DFT-HSE06 gives W3MoO12 [I4mm] (-2% biaxial strain in the (110) plane) an ε⊥ (normal to the (110) plane) of 1.615 %.

DFT-r2SCAN gives Cr₂VTa₅ [#139] (+3% biaxial strain in the (110) plane) an ε⊥ (normal to the (110) plane) of -3.022 %.

DFT-r2SCAN predicts that Nb5CuAl4 [P4/mmm] (+0.8% biaxial strain in the (110) plane) has an ε⊥ (normal to the (110) plane) of -1.349 %.

DFT-HSE06 predicts that K2CdSiTe4 [I-42m] (+3% biaxial strain in the (110) plane) has an ε⊥ (normal to the (110) plane) of -1.781 %.

DFT-r2SCAN gives Cu2SiSe4 [I-42m] (+2.4% biaxial strain in the (110) plane) an ε⊥ (normal to the (110) plane) of -2.576 %.

DFT-r2SCAN predicts that HfZrPt12In2 [I4/mmm] (+3% biaxial strain in the (110) plane) has an ε⊥ (normal to the (110) plane) of -3.592 %.

DFT-r2SCAN predicts that Sn₄Ni₈CaSr [#97] (+1.6% biaxial strain in the (110) plane) has an ε⊥ (normal to the (110) plane) of -2.077 %.

DFT-r2SCAN gives NiMoNb₂Ti₂ [#99] (+1.5% biaxial strain in the (110) plane) an ε⊥ (normal to the (110) plane) of -2.018 %.

DFT-r2SCAN gives Al₃Co₄Ti [#123] (+1.2% biaxial strain in the (110) plane) an ε⊥ (normal to the (110) plane) of -0.828 %.

DFT-PBEsol predicts that PuPd2Si2 [I4/mmm] (+1.6% biaxial strain in the (110) plane) has an ε⊥ (normal to the (110) plane) of -2.095 %.

DFT-r2SCAN predicts that MnSn2 [I4/mcm] (-1.2% biaxial strain in the (110) plane) has an ε⊥ (normal to the (110) plane) of 0.810 %.

DFT-r2SCAN predicts that SnGe4Se3Te2 [I4mm] (-2% biaxial strain in the (110) plane) has an ε⊥ (normal to the (110) plane) of 0.102 %.

DFT-r2SCAN predicts that AgSc₃CdMg [#139] (-2% biaxial strain in the (110) plane) has an ε⊥ (normal to the (110) plane) of 2.448 %.

DFT-r2SCAN gives Mo₄V₃ [#139] (-0.75% biaxial strain in the (110) plane) an ε⊥ (normal to the (110) plane) of 0.854 %.

DFT-HSE06 predicts that zircon-type VScO₄ [#141] (-1.5% biaxial strain in the (110) plane) has an ε⊥ (normal to the (110) plane) of 1.806 %.

DFT-PBEsol gives TiAu2 [I4/mmm] (-0.75% biaxial strain in the (110) plane) an ε⊥ (normal to the (110) plane) of 0.455 %.

DFT-r2SCAN predicts that Cr₅V₃ [#123] (-1% biaxial strain in the (110) plane) has an ε⊥ (normal to the (110) plane) of 1.038 %.

DFT-r2SCAN gives CuTiHf [#129] (-0.75% biaxial strain in the (110) plane) an ε⊥ (normal to the (110) plane) of 0.765 %.

DFT-r2SCAN gives SrNi2P2 [I4/mmm] (+2.4% biaxial strain in the (110) plane) an ε⊥ (normal to the (110) plane) of -2.104 %.

DFT-PBEsol predicts that ZnCdS₂ [#115] (+0.8% biaxial strain in the (110) plane) has an ε⊥ (normal to the (110) plane) of -1.109 %.

DFT-PBEsol gives Ni₂Fe₃Mn₂ [#107] (-2% biaxial strain in the (110) plane) (remark: doubtful) an ε⊥ (normal to the (110) plane) of 1.642 %.

DFT-r2SCAN gives Pt₄MgCa₂Ge₃ [#115] (-1% biaxial strain in the (110) plane) an ε⊥ (normal to the (110) plane) of 2.297 %.

DFT-r2SCAN predicts that Ru₂V₃ [#123] (+2% biaxial strain in the (110) plane) has an ε⊥ (normal to the (110) plane) of -1.917 %.

DFT-r2SCAN predicts that tetragonal W₅Si₃ (+0.8% biaxial strain in the (110) plane) has an ε⊥ (normal to the (110) plane) of -0.555 %.

DFT-r2SCAN predicts that Al₄IrRh₃ [#123] (+1% biaxial strain in the (110) plane) has an ε⊥ (normal to the (110) plane) of -0.735 %.

DFT-PBEsol gives Ni₄Pt₄RuFe [#99] (+0.75% biaxial strain in the (110) plane) an ε⊥ (normal to the (110) plane) of -0.778 %.

DFT-r2SCAN gives Ni₄HfS₄ [#121] (-0.5% biaxial strain in the (110) plane) an ε⊥ (normal to the (110) plane) of 0.615 %.

DFT-r2SCAN predicts that Pd₆RhCr [#123] (-2% biaxial strain in the (110) plane) (remark: doubtful) has an ε⊥ (normal to the (110) plane) of 2.744 %.

DFT-r2SCAN gives TaFePb₂O₆ [#123] (-3.6% biaxial strain in the (110) plane) (remark: not the ground state) an ε⊥ (normal to the (110) plane) of 2.994 %.

DFT-r2SCAN predicts that In₁₂NiCo [#139] (-0.75% biaxial strain in the (110) plane) has an ε⊥ (normal to the (110) plane) of 0.556 %.

DFT-HSE06 predicts that stannite CdCu₂SiTe₄ (+1.2% biaxial strain in the (110) plane) has an ε⊥ (normal to the (110) plane) of -1.087 %.

DFT-HSE06 gives Cu₂BaO₂ [#141] (-1.5% biaxial strain in the (110) plane) an ε⊥ (normal to the (110) plane) of 2.211 %.